Simulation summary

InGaZnO4 with an amorphous structure, 11 non-hydroxyl O atoms (those within 4 Å of the defect) at interstitial H (charge +1; as a hydroxyl; nearest metals Ga at 2.3 Å, Zn at 2.4 Å, Zn at 2.6 Å, In at 2.8 Å and In at 2.8 Å) by DFT (r2SCAN) (remark: not checked against measurements; a learned potential made the glass; includes a lasting rearrangement of the glass; without the cell's charged background, about 0.2 eV higher per unit of positive charge) -> site-averaged initial-state O 1s CLBE shift relative to the same sites without the defect -0.20 eV